Simulation summary

Task: estimate the r2SCAN ΔSCF on HSE06 geometries result for an O atom (bonded to 2 Si at 1.62 to 1.64 Å with an angle of 135°; 3.7 Å from the defect's centre; 0.2 Å into the amorphous SiO2 from the interface) at interstitial H (charge +1; 1.7 Å into the Si from the interface) in a stack of SiO₂-on-silicon system with (110) substrate orientation (remark: atoms' shifts narrowly missed their lab check; one small model of the interface).
Answer: change in the same atom's O 1s binding energy on introducing the defect 0.59 eV

Q: What does r2SCAN ΔSCF give for an O atom (of a hydroxyl; neighbours Zn at 1.96 Å (which has 4 O), Zn at 2.00 Å (5 O), In at 2.20 Å (6 O); H at 0.993 Å; 0.99 Å from the defect) at two interstitial H from a split H2 (charge 0; as one H on metal and a hydroxyl; the metals nearest to either H are Zn at 1.6 Å, Zn at 2.4 Å, Zn at 2.4 Å, Zn at 2.5 Å and In at 2.6 Å) in non-crystalline In-Zn oxide of metal composition In:Zn = 1:2 (remark: a learned potential made the glass)?
A: The O 1s core-level shift (CLS) from the mean O binding energy in the pristine film is 1.56 eV.

Q: What does HSE06 ΔSCF give for an O atom (bonded to 1 Al at 1.78 Å, 1 Ga at 1.88 Å and 1 In at 2.23 Å; 2.0 Å from the defect's centre; 0.5 Å into the amorphous InGa3Zn2O8 from the interface) at an O vacancy (charge 0; 0.2 Å into the amorphous InGa3Zn2O8 from the interface) in a stack of bilayer of a-Al₂O₃ on top of a-InGa₃Zn₂O₈ (remark: atoms' shifts narrowly missed their lab check; one small model of the interface)?
A: The change in the same atom's O 1s binding energy on introducing the defect is -0.50 eV.

Task: estimate the r2SCAN ΔSCF on r2SCAN+rVV10 geometries result for an O atom (bonded to N, and to Ru of the surface) of intact adsorbed Co(CO)3(NO) on uncovered (0001) face of ruthenium (coverage 0.99 per nm²) (remark: not checked against measurements; partly dissociated, with a bond stretched by over 18%).
Answer: O 1s binding energy shift relative to O bonded to N in gas-phase Co(CO)₃(NO) (work function of the adsorbate-free surface added) -4.65 eV, O 1s BE shift, initial-state part (adsorbate-free surface WF added, reference: O bonded to N in gas-phase Co(CO)₃(NO)) -1.59 eV and O 1s BE shift due to final-state effects, referenced to O bound to N in Co(CO)₃(NO) vapor (WF of the adsorbate-free surface added to the BE) -3.06 eV

Task: estimate the r2SCAN ΔSCF result for K on Sn's site in α-SnO (space group P4/nmm) (charge -1, atom: O with 3 Sn at 2.13 to 2.15 Å and 1 K at 2.61 Å, 2.6 Å from the defect) (remark: such values missed their lab check).
Answer: O 1s core-level shift relative to the perfect crystal -0.54 eV, initial-state component of the oxygen 1s XPS chemical shift, referenced to the defect-free host -0.71 eV and screening contribution to the O 1s binding-energy shift with respect to the pristine crystal 0.17 eV

Task: estimate the PBEsol ΔSCF on r2SCAN geometries result for an O atom (bonded to 2 Hf at 2.11 to 2.33 Å, 1 Zr at 2.21 Å and 1 La at 2.36 Å; bonded to the added La; 4.1 Å into the orthorhombic Hf0.5Zr0.5O2 from the electrode's outer plane that the polarization points away from) at La on Zr's site (2.9 Å into the orthorhombic Hf0.5Zr0.5O2 from the electrode's outer plane that the polarization points away from) in a stack of o-phase Hf₀.₅Zr₀.₅O₂ MIM stack (TiN(111) electrodes, O excess of 5.6 atoms nm⁻²) (remark: atoms' shifts narrowly missed their lab check; one small model of the interface; the oxide has a head-to-head domain wall).
Answer: change in the same atom's O 1s binding energy on introducing the defect -0.33 eV, O 1s chemical shift due to initial-state effects, relative to the same atom in the defect-free system -0.38 eV and screening part of the defect-induced O 1s core-level shift (same atom, with vs. without the defect) 0.05 eV

Task: estimate the LAK ΔSCF on r2SCAN geometries result for an O atom (neighbours Ga at 1.93 Å (which has 5 O), In at 2.05 Å (5 O), In at 2.15 Å (5 O); 2.51 Å from the defect) at an O vacancy with one H 2.5 Å away (charge -1; as H on metal; the missing O was bonded to 2 In, 1 Ga and 1 Zn; the metals nearest to the vacant site are In at 1.6 Å, Ga at 1.7 Å, Zn at 2.3 Å, In at 2.6 Å and In at 3.5 Å) in amorphous InGaZnO_x (In/Ga/Zn molar ratio 2/3/1) (remark: not checked against measurements; a learned potential made the glass; metals trap two of the electrons, and in HSE06 such forms are almost never as stable as charge +1; without the cell's charged background, about 0.2 eV higher per unit of positive charge).
Answer: O 1s core-level shift (CLS) from the mean O binding energy in the pristine film -0.89 eV

Q: What does r2SCAN ΔSCF on HSE06 geometries give for an O atom (bonded to 2 Si at 1.64 to 1.75 Å with an angle of 106°; 3.0 Å from the defect's centre; 2.1 Å into the amorphous SiO2 from the interface) at interstitial H (charge -1; 1.2 Å into the amorphous SiO2 from the interface) in a stack of SiO₂ on (1-100)-oriented SiC (4H polytype) (remark: atoms' shifts narrowly missed their lab check; one small model of the interface; its carriers may lie in a trap of the stack's own; atoms move off their sites; the H stays a proton, with its electrons on the stack's own atoms)?
A: The O 1s BE shift (reference: mean peak position inside the amorphous SiO₂, defect absent) is -2.46 eV.

Q: What does LAK ΔSCF on r2SCAN geometries give for an O atom (neighbours Zn at 1.96 Å (which has 4 O), Zn at 1.97 Å (4 O), Zn at 2.04 Å (4 O), Zn at 2.05 Å (4 O)) in non-crystalline Ga-Zn oxide of metal composition Ga:Zn = 1:5 (defect-free, quenched sample 6) (remark: not checked against measurements; a learned potential made the glass)?
A: The O 1s core-level shift (CLS) from the mean O binding energy in the pristine film is 0.44 eV.

Q: What does LAK ΔSCF on r2SCAN geometries give for an added O atom (bonded to 6 Ti at 2.15 to 2.48 Å; 4.4 Å into the electrode from the electrode's outer plane) at O on N's site (4.4 Å into the electrode from the electrode's outer plane) in a stack of metal-insulator-metal stack of monoclinic (010) HfO₂ with (001) TiN electrodes and an additional oxygen dose of 7.5 × 10¹⁴ atoms/cm² (remark: atoms' shifts narrowly missed their lab check; one small model of the interface; the shift's zero is unsure by a few tenths of an eV; includes this model's interface dipole)?
A: The binding-energy shift of the O 1s photoelectron line from its mean position in defect-free m-HfO₂(010) at 3–5.5 Å from the metal is 0.22 eV.

Task: estimate the HSE06 ΔSCF on r2SCAN geometries result for an O atom (neighbours Ga at 1.86 Å (which has 4 O), In at 2.05 Å (4 O), In at 2.37 Å (6 O); 2.42 Å from the defect) at an O vacancy (charge 0; the missing O was bonded to 2 In and 1 Ga; nearest metals In at 1.6 Å, Ga at 1.6 Å, In at 2.3 Å, In at 3.2 Å and Ga at 3.5 Å) in non-crystalline In-Ga oxide of metal composition In:Ga = 3:1 (remark: not checked against measurements; a learned potential made the glass).
Answer: O 1s core-level shift (CLS) from the mean O binding energy in the pristine film 0.23 eV

Q: What does r2SCAN ΔSCF give for an O atom (of a hydroxyl; neighbours Zn at 1.90 Å (which has 4 O), Zn at 1.95 Å (4 O), Ga at 2.26 Å (5 O); H at 1.005 Å; 1.01 Å from the defect) at interstitial H (charge +1; as a hydroxyl; nearest metals Ga at 2.3 Å, Zn at 2.4 Å, Zn at 2.4 Å, Ga at 2.7 Å and Ga at 3.0 Å) in amorphous In-Ga-Zn oxide (In:Ga:Zn = 1:4:1) (remark: a learned potential made the glass; without the cell's charged background, about 0.2 eV higher per unit of positive charge)?
A: The O 1s core-level shift (CLS) from the mean O binding energy in the pristine film is 0.72 eV.